Computed values

B2 O5 Si1 in P2_12_12_1 by DFT-r2SCAN -> IR intensity of the strongest mode 1345 km/mol per formula unit, total IR intensity per unit volume 98.28 km/mol per Å³, relative contribution of the strongest band to the total infrared intensity 18 %, ω_max(Γ) without LO-TO splitting 1431 1/cm